Bi₂Cu(SeO₃)₄ [P2₁/c] by r²SCAN and HSE06 => high-frequency dielectric constant 3.82, ε0 − ε∞ 11.3, optical index n 1.95, Δn 0.094, reflectivity below the band gap 0.104, αe 33.6 Å³ per formula unit
Al₂TeSe₄ [I4/m], evaluated at temperature T = 600 K by r²SCAN+rVV10 => frequency below which phonons contribute 50% of κL 42 cm^-1, frequency below which phonons contribute 90% of κL 130 cm^-1
potassium copper thorium sulfide (K₂Cu₂ThS₄) [C2/m], electron transport by r²SCAN + spin-orbit coupling (remark: The undoped crystal's own electrons and holes change the coefficient by 10 μV/K or more up to 10¹⁸ per cm³ at 900 K, and the second set's often at heavier doping and lower temperature too. Those values hang on the gap, and on giving electrons and holes the same relaxation time. r2SCAN usually makes a gap too narrow. HSE06 gives these bands a gap of 1.95 eV) => thermoelectric power at 300 K and a carrier density of 1e+18 cm⁻³ -552 μV K⁻¹, thermoelectric power at 300 K and a carrier density of 1e+19 cm⁻³ -355 μV K⁻¹, thermoelectric power at 300 K and a carrier density of 1e+20 cm⁻³ -168 μV K⁻¹, thermoelectric power at 300 K and a carrier density of 1e+21 cm⁻³ -29 μV K⁻¹
yttrium magnesium tin oxide (Y₂MgSnO₆) [R3] by r2SCAN meta-GGA => band center of the strongest IR absorption 386 cm^-1, maximum IR mode intensity 2439 km/mol, total infrared absorption intensity 7632 km/mol, highest infrared-active longitudinal optical mode frequency 669 cm^-1
La₂Ta₃O₈S₂ [Pnnm], evaluated at temperature T = 600 K by r2SCAN meta-GGA => ω at 50% κph accumulation (100 nm grains) 57 cm^-1, ω at 90% κph accumulation (100 nm grains) 346 cm^-1
BaIn(BF₄)F₂ [P1] by r²SCAN+rVV10 => phonon cut-off frequency ν_max 1152 cm^-1, highest LO phonon frequency at Γ 1152 cm^-1, phonon band center 321 cm^-1, TD derived from the average phonon frequency 616 K, widest phononic band gap 239 cm^-1, phonon zero-point energy EZP 59.7 meV per atom
scandium iridium oxide (Sc₃IrO₆) [R-3], evaluated at temperature T = 300 K by r2SCAN meta-GGA => frequency below which phonons contribute 50% of κL 72 cm^-1, frequency below which phonons contribute 90% of κL 198 cm^-1
Ag₅PS₄Cl₂ [Amm2] by r2SCAN meta-GGA => elastic constant C44 11.7 GPa, elastic constant C55 10.6 GPa, elastic constant C66 3.2 GPa
BeCdGe₂P₄ [I-4] by r2SCAN meta-GGA (remark: signs depend on the cell's orientation) => piezoelectric stress constant (e14) 0.06 C/m2, piezoelectric stress constant (e15) 0.00 C/m2, piezoelectric stress constant (e31) 0.05 C/m2, piezoelectric stress constant (e36) 0.10 C/m2
barium molybdenum oxide (BaMo₃O₁₀) [P2₁/c] by r2SCAN meta-GGA => largest electro-optic tensor element rij 0.00 pm/V, largest EO figure of merit n³r 0.00 pm/V, largest n³r divided by the dielectric constant along the field 0.00 pm/V
Sr-Pd-In compound SrPdIn [Pnma] by r2SCAN meta-GGA => vibrational free energy at 50 K 17 meV per atom, vibrational free energy at 100 K 10 meV per atom, vibrational free energy at 200 K -19 meV per atom, vibrational free energy at 298 K -60 meV per atom, vibrational free energy at 600 K -231 meV per atom, vibrational free energy at 1000 K -518 meV per atom
rubidium tungsten oxide (Rb₂WO₄) [C2/m] by r2SCAN meta-GGA => root-mean-square displacement of rubidium atoms along a at 298 K 0.146 Å, rms displacement of Rb along the b axis at 298 K 0.162 Å, u_rms of Rb along c at 298 K 0.139 Å, root-mean-square displacement of tungsten atoms along a at 298 K 0.120 Å, rms displacement of W along the b axis at 298 K 0.129 Å, u_rms of W along c at 298 K 0.118 Å